Calculated properties

bare Rh(111), ordered monolayer of the phosphonic acid C7H9O3P (R-PO(OH)2 → RPO3H* + ½ H2, R = benzyl), 3.22 molecules per nm², 1 per cell / r2SCAN+rVV10 on rev-vdW-DF2 geometries (remark: not checked against measurements) / reaction energy per molecule (from the uncoated surface and the gas, negative if favourable): -2.15 eV / work function of the uncoated surface: 5.25 eV
bare rutile TiO2(110), ordered monolayer of the sulfonic acid C4H10O3S (R-SO3H → RSO3* + H*, R = butyl, H* on a surface anion), 2.61 molecules per nm², 1 per cell / rev-vdW-DF2 (remark: not checked against measurements; sensitive to the slab's thickness) / reaction energy per molecule (from the uncoated surface and the gas, negative if favourable): -2.45 eV / reaction energy per area (from the uncoated surface and the gas, negative if favourable): -6.4 eV/nm²
clean Au(111) single-crystal surface, ordered monolayer of the carboxylic acid C13H23F3O2 (R-COOH → RCOO* + ½ H2, R = 12,12,12-trifluorododecyl), 3.43 molecules per nm², 1 per cell / optB88-vdW on rev-vdW-DF2 geometries (remark: not checked against measurements; without the herringbone reconstruction) / reaction energy per molecule (from the uncoated surface and the gas, negative if favourable): -1.18 eV
hydroxylated m-HfO2 (001) facet with 7.6 bridging OH groups per nm², ordered monolayer of the silanetriol C18H40O3Si (O-H* + R-Si(OH)3 → O-Si(OH)2R* + H2O, R = octadecyl), 3.79 molecules per nm², 1 per cell / r2SCAN+rVV10 on rev-vdW-DF2 geometries (remark: not checked against measurements; the silanes aren't cross-linked) / reaction energy per molecule (from the uncoated surface and the gas, negative if favourable): -2.67 eV
bare Ag(111), ordered monolayer of the alcohol C10H5F17O (R-OH → RO* + ½ H2, R = 1H,1H,2H,2H-perfluorodecyl), 3.47 molecules per nm², 1 per cell / optB88-vdW on rev-vdW-DF2 geometries (remark: not checked against measurements) / reaction energy per molecule (from the uncoated surface and the gas, negative if favourable): -0.95 eV
bare MgO(100), ordered monolayer of the alcohol C18H38O (R-OH → RO* + H*, R = octadecyl, H* on a surface anion), 4.55 molecules per nm², 2 per cell / BEEF-vdW on rev-vdW-DF2 geometries (remark: not checked against measurements; protons moved, so the layer isn't quite the equation's product) / reaction energy per molecule (from the uncoated surface and the gas, negative if favourable): -1.71 eV
bare Ni(111), ordered monolayer of the amine C4H11N (R-NH2 → RNH2*, R = butyl), 4.81 molecules per nm², 1 per cell / rev-vdW-DF2 (remark: not checked against measurements) / reaction energy per molecule (from the uncoated surface and the gas, negative if favourable): -1.10 eV / reaction energy per area (from the uncoated surface and the gas, negative if favourable): -5.3 eV/nm² / work function of the uncoated surface: 5.37 eV
bare Cu(110), ordered monolayer of the carboxylic acid C5H10O2 (R-COOH → RCOO* + ½ H2, R = butyl), 4.46 molecules per nm², 2 per cell / r2SCAN+rVV10 on rev-vdW-DF2 geometries (remark: not checked against measurements; a thicker slab binds a little more weakly) / reaction energy per molecule (from the uncoated surface and the gas, negative if favourable): -1.70 eV
clean Pt(111) single-crystal surface, ordered monolayer of the sulfonic acid C4H10O3S (R-SO3H → RSO3* + ½ H2, R = butyl), 5 molecules per nm², 1 per cell / r2SCAN+rVV10 on rev-vdW-DF2 geometries (remark: not checked against measurements; includes a rearrangement of the surface) / reaction energy per molecule (from the uncoated surface and the gas, negative if favourable): -0.94 eV
bare (100) surface of ZrN, ordered monolayer of the carboxylic acid C13H26O2 (R-COOH → RCOO* + ½ H2, R = dodecyl), 3.18 molecules per nm², 1 per cell / BEEF-vdW on rev-vdW-DF2 geometries (remark: not checked against measurements) / reaction energy per molecule (from the uncoated surface and the gas, negative if favourable): -3.63 eV / work function of the uncoated surface: 2.71 eV
clean Pd(111) single-crystal surface, ordered monolayer of the carboxylic acid C5H10O2 (R-COOH → RCOO* + ½ H2, R = butyl), 3.81 molecules per nm², 1 per cell / r2SCAN+rVV10 on rev-vdW-DF2 geometries (remark: not checked against measurements; r2SCAN+rVV10's magnetism here may be an artefact) / reaction energy per molecule (from the uncoated surface and the gas, negative if favourable): -0.80 eV / work function of the uncoated surface: 5.34 eV